Within r2SCAN meta-GGA, the (010) surface of Ga2GeO4 [Ama2] (ending in half a plane of O over Ge, from the bulk band edges) is found to have an ionization potential of 7.77 eV.
Within r2SCAN+rVV10 with HSE06 band edges, an arsenic-on-aluminum antisite defect in cubic ordered In0.75Al0.25As [P-43m] is found to have a zero phonon line (electron capture at charge +2) of 0.69 eV, a relaxation energy (electron capture at charge +2) of 0.18 eV, a mean phonon energy (electron capture at charge +2) of 22 meV, a lower bound on the Huang Rhys factor (electron capture at charge +2) of 8.0, a classical barrier to nonradiative capture (electron capture at charge +2) of 0.37 eV and an emission peak if radiative (electron capture at charge +2) of 0.51 eV.
Within r2SCAN meta-GGA, a (111)-oriented fluorite-type AuGa2 surface (Ga-terminated, with Au beneath) is found to have a tensile surface stress averaged over directions of 0.7 N/m.
Within r2SCAN meta-GGA, a (100)-oriented tetragonal BaPt2S3 surface [P41212] (Pt-terminated, with S beneath, from the bulk band edges) is found to have an electron affinity of 3.36 eV.
a (001)-oriented tetragonal Ba3Si4 surface [P42/mnm] (terminated by half a layer of Ba, with Ba beneath, from the bulk band edges) was studied in HSE06 hybrid DFT, where its electron affinity equals 2.38 eV.
Within r2SCAN meta-GGA, the (110) surface of MgRu2Ga2 [P4/mbm] (ending in Ru over Ga) is found to have a work function of 3.99 eV.
a (001)-oriented triclinic In2(C2O4)(SeO3)2·4H2O surface [P-1] (O-terminated, with O and H beneath) was studied in r2SCAN+rVV10, where its outer atoms move out from slab middle (O) equals 0.09 Å.
Within r2SCAN meta-GGA, the (001) surface of Ba2InIrO6 [C2/m] (ending in half a plane of In over BaO and, on the other side, ending in half a plane of In over O) is found to have a mean surface energy of 0.96 J/m² and a mean tensile surface stress averaged over directions of 1.3 N/m.
Within HSE06 hybrid DFT, a (021)-oriented monoclinic ordered Sc0.125Ga0.875N surface [Cm] (ScGa3N4-terminated, with Ga4N4 beneath, from the bulk band edges) is found to have an ionization potential of 5.56 eV.
A dilute solid solution of silicon in orthorhombic HfMoN2 [Pnma] was studied in r2SCAN meta-GGA (remark: it replaces Mo; with a chemical potential of 0.0 eV for the replaced atom), where its heat of solution from its element equals 1.55 eV.
The (001) surface of AgV2(P2O7)2 [P-1] (ending in half a plane of AgV over O) was studied in r2SCAN meta-GGA, where its tensile surface stress averaged over directions equals -0.1 N/m.
Within r2SCAN meta-GGA, a (101)-oriented tetragonal TiPd6In surface [P4/mmm] (terminated by half a layer of PdIn, with 2 Pd beneath) is found to have a work function of 4.41 eV.
Within r2SCAN with HSE06 band edges, Cr on Zn's site in Hg2CdZnS4 [I-42m] (in the growth that favours it most) (remark: further charges may be stable) is found to have a formation energy with Fermi level in mid gap of 0.89 eV.
Within PBE0, F on O's site next to a vacancy of Hf in HfO2 [Pca21] (remark: F_O–v_Hf can rearrange into a lower defect; v_Hf(-4) may not be converged; v_Hf can rearrange into a lower defect) is found to have a binding energy (positive if they attract) (F_O(+1) + v_Hf(-4) → F_O–v_Hf(-3)) of 1.73 eV.
triclinic CaFe2(P2O7)2 [P-1] was studied in r2SCAN+U, where its volume equals 12.0 Å³ per atom.
Within HSE06 hybrid DFT, Li on Mg's site in CuMg2GaSe4 [I-42m] (remark: further charges may be stable) is found to have a transition level above valence band (0/-1) of 0.30 eV and a transition level below conduction band (0/-1) of 1.91 eV.
Within r2SCAN+rVV10, the (110) surface of In4GeSb2Te [I-42m] (ending in half a plane of Sb over In) is found to have a filled surface states above valence top of 0.17 eV and a tensile surface stress averaged over directions of 0.3 N/m.
Within HSE06 hybrid DFT, a substitutionally disordered alloy of Ge0.75Pb0.25Se [Pnma] is found to have a gaps to the conduction edge at other points (near k = (0, 0.38, 0)) of 1.46 eV, a gaps to the conduction edge at other points (near k = (0, 0.31, 0.23)) of 1.56 eV and a gaps to the conduction edge at other points (zone-boundary point k = (0, 0.5, 0)) of 1.70 eV.
Within r2SCAN+rVV10 with HSE06 band edges, Se on I's site in rhombohedral SbI3 [R-3] (in equilibrium with the phases into which the crystal would decompose) (remark: further charges may be stable) is found to have a formation energy with Fermi level in mid gap of 0.24 eV.
Within HSE06 hybrid DFT, a substitutionally disordered alloy of Sn0.738Ge0.262O2 [P42/mnm] is found to have a calculated band gap of 2.87 eV.
A vacancy of Mo next to a vacancy of Mo in 2H-MoS2 [P63/mmc] was studied in HSE06 hybrid DFT (remark: v_Mo–v_Mo can rearrange into a lower defect), where its net spin moment (charge -2) equals 0 μB.
The (100) surface of PbSnS3 [Pnma] (ending in Pb over S (out of SnS), S, Sn (out of SnS), S, Pb and S, from the bulk band edges) was studied in r2SCAN+rVV10, where its electron affinity equals 3.18 eV.
Within r2SCAN meta-GGA, a (100)-oriented tetragonal NbPt2Zn surface [P4/mmm] (terminated by 2 Pt, with NbZn beneath and, on the other side, NbZn-terminated, with 2 Pt beneath) is found to have a mean surface energy of 2.43 J/m² and a mean tensile surface stress averaged over directions of 2.4 N/m.
The (001) surface of Cu(O2)F3 [P2/m] (ending in F over CuF and, on the other side, ending in O over O) was studied in r2SCAN+rVV10, where its mean surface energy equals 0.15 J/m², its cleavage energy equals 19.1 meV/Å² and its mean tensile surface stress averaged over directions equals 0.1 N/m.
a (110)-oriented tetragonal Hg2Cd surface [I4/mmm] (Hg2Cd-terminated, with Hg2Cd beneath) was studied in r2SCAN meta-GGA, where its tensile surface stress averaged over directions equals 0.5 N/m.
Ge on La's site next to N on O's site in hexagonal La2O3 [P-3m1] was studied in PBE0 (remark: the host may rearrange around N_O(+1)), where its binding energy (positive if they attract) (Ge_La(+1) + N_O(+1) → Ge_La–N_O(+2)) equals 1.12 eV.
A substitutionally disordered alloy of Sr2Mg0.25Ca0.75WO6 [I4/m] was studied in HSE06 hybrid DFT (remark: The cell didn't keep the structure that is given, since the atoms of one kind of site moved 0.35 Å together, so its values are those of a distorted form), where its calculated band gap with spin-orbit coupling equals 4.58 eV and its calculated least direct gap equals 4.63 eV.
Within r2SCAN with HSE06 band edges, ruthenium incorporated on the titanium sublattice in rhombohedral Pb2ZrTiO6 [R3m] is found to have a unpaired electrons (charge +4) of 0.00, a unpaired electrons (charge +3) of 1, a unpaired electrons (charge +2) of 2, a unpaired electrons (charge +1) of 3, a unpaired electrons (charge 0) of 2 and a unpaired electrons (charge -1) of 1.
Within r2SCAN meta-GGA, a (021)-oriented monoclinic YBiO4 surface [C2/c] (terminated by half a layer of O, with O, half a layer of O and O beneath, from the bulk band edges) is found to have an ionization potential of 6.58 eV.
A native zirconium interstitial in monoclinic ZrO2 [P21/c] (in the growth that favours it most) was studied in r2SCAN with HSE06 band edges (remark: further charges may be stable), where its formation energy with Fermi level in mid gap equals 0.11 eV.
Within r2SCAN+U, the (11-1) surface of Mn2O(BO3) [P21/c] (ending in O over OB) is found to have a calculated gap at face of 0.36 eV.
a (10-11)-oriented hexagonal Zr5Sn3Si surface [P63/mcm] (Sn-terminated, with Zr beneath) was studied in r2SCAN meta-GGA, where its work function equals 3.85 eV.